Si dangling bond (backed by three C) with added O near the interface of nitrided SiO2 on the polar faces of 4H-SiC, 0.7 Å into the 4H-SiC from interface 1, the Si face, (0001), of 4H-SiC against nitrided SiO2 by HSE06 (remark: one site in one model) => net spin moment (charge state 0) 1 μB, length of the O atom's shortest bond, to Si (charge state 0) 1.645 Å, intrinsic atomic orbital (IAO) charge of the O atom (charge state 0) -0.52 e, largest Hirshfeld spin of one atom, on O (charge state 0) 0.78 μB
gas-phase protolysis Pt(MeCp)(CH3)2Cl + HCl → Pt(MeCp)(CH3)Cl2 + CH4 by transition-state theory with Eckart tunneling on ωB97M-V//ωB97X-D3(BJ) (remark: this method missed its lab check on rates) => log10 of the reaction probability per collision (100 °C, high-pressure limit) -22.4, log10 of the reaction probability per collision (200 °C, high-pressure limit) -18.6, log10 of the reaction probability per collision (300 °C, high-pressure limit) -16.2, log10 of the reaction probability per collision (400 °C, high-pressure limit) -14.4
V_Si near the SiO2/Si0.5Ge0.5(001) interface (Si0.5Ge0.5 strain-relaxed), 4.9 Å into the Si0.5Ge0.5 from interface 2, at a site bonded to 2 Ge + 2 Si by HSE06 (remark: one site in one model; the defect moves or rebonds away from this site; its rebonding leaves an atom further out short of a bond; this method missed its lab check) => transition level above valence band of Si0.5Ge0.5 (0/-2) 0.24 eV, transition level below conduction band of Si0.5Ge0.5 (0/-2) 0.69 eV, transition level above valence band of amorphous SiO2 (0/-2) 4.49 eV, transition level below conduction band of amorphous SiO2 (0/-2) 2.98 eV
amorphous In-Zn oxide (In:Zn = 2:1), O atom (neighbours Zn at 1.92 Å (which has 4 O), Zn at 1.93 Å (4 O), Zn at 1.95 Å (4 O), Zn at 1.99 Å (4 O)), defect-free, quenched sample 3, 1 eV broadening, energy scale calibrated to ZnO's measured peak by r2SCAN with a full core hole (remark: such values missed their lab check; a learned potential made the glass) => onset of the O K-edge absorption (where the cross-section reaches 0.25 Mb) 532.76 eV, centroid of the O K-edge absorption (over 528 to 548 eV) 538.67 eV, peak energy of the O K-edge absorption (the only peak) 535.5 eV
gas-phase reaction TiMe(OMe)3 → Ti(OMe)3 + Me by a collision-limit estimate on PBE0-D3(BJ) (remark: not checked against measurements) => log10 of an upper bound on the high-pressure rate constant in s⁻¹ (200 °C) -6.7, log10 of an upper bound on the high-pressure rate constant in s⁻¹ (300 °C) -2.3, log10 of an upper bound on the high-pressure rate constant in s⁻¹ (400 °C) 0.9
Al atom dissolved interstitially in amorphous HfSiO4, charge +3, mean over cells by RPA on r2SCAN's orbitals (remark: not checked against measurements; a learned potential made the glass; a lower path may be missing; from 1 of 3 cells) => change from r2SCAN in the barrier to migrate 10 Å from its lowest site 0.07 eV
stibnite Sb2S3 in Pnma, K on Sb's site, on the 4c site with 6 S neighbours at a mean 2.84 Å, with the pure elements as reservoirs by HSE06 (remark: not checked against measurements) => formation energy with Fermi level in mid gap -1.52 eV, most stable charge with Fermi level in mid gap -2 e, formation energy with Fermi level at valence band top (charge 0) -0.81 eV, formation energy with Fermi level at valence band top (charge -2) 0.32 eV
zinc-blende GaP in F-43m, Mg on Ga's site next to O on P's site, charge 0, atom: P with 3 Ga at 2.32 to 2.35 Å and 1 Mg at 2.52 Å, 2.5 Å from the defect by r2SCAN ΔSCF (remark: such values missed their lab check, which had only other elements; one k-point can split like atoms by about 0.3 eV) => core-level P 2p binding-energy shift (relative to the perfect crystal) -0.55 eV, initial-state part of the P 2p shift (relative to the perfect crystal) -0.62 eV, final-state (screening) part of the P 2p shift (relative to the perfect crystal) 0.07 eV